{"formula": "SiOCH, modeled as methylated amorphous SiO2 with 2.8 Si-CH3 and 1.4 OH per nm²", "case": "reaction OH* + APTES → C9H22NO3Si* + H2O (APTES = (3-aminopropyl)triethoxysilane), A = 1.45 nm², P = 10 Pa", "xc": "transition-state theory on r²SCAN+rVV10", "remark": "this method missed its lab check on sticking probabilities; one patch of a glass that a learned potential made; the slab may have a lower form; with estimated vibrations", "log10(net TOF / s⁻¹) at 150 °C, without competing reactions": -8.9, "log10(net TOF / s⁻¹) at 250 °C, without competing reactions": -8.3, "log10(net TOF / s⁻¹) at 350 °C, without competing reactions": -7.9, "log10(net TOF / s⁻¹) at 450 °C, without competing reactions": -7.6}
{"formula": "gas-phase dissociative electron attachment e⁻ + NMe2Pr → (CH3)2NCHCH2CH3 + H⁻", "case": "parent molecule: N,N-dimethylpropylamine", "xc": "r²SCAN-D4//ωB97X-D3(BJ)", "remark": "not checked against measurements", "thermodynamic threshold (T = 0 K) [eV]": 2.99}
{"formula": "layer of atomic O on the Si-terminated PtSi(011) surface", "case": "axes b < a < c, 10.1 O atoms/nm²", "xc": "RPBE on rescaled rev-vdW-DF2 geometries", "remark": "the same calculation in rev-vdW-DF2 missed its lab check on pure metals; metastable, as a structure with a displaced host atom lies over 1 eV lower", "mean adsorption energy per O atom (O taken from gaseous H2O minus H2, negative if exothermic) [eV]": 0.57}
{"formula": "one Mo atom on free-standing monolayer h-BN with a six-atom hole (one ring)", "xc": "HSE06+rVV10 on r²SCAN+rVV10 geometries", "remark": "the same calculation in r2SCAN+rVV10 missed its lab check", "depth of the deepest binding site below the free-atom energy (positive if bound) [eV]": 5.56, "energy relative to an adatom on the pristine sheet at its deepest site [eV]": -5.33}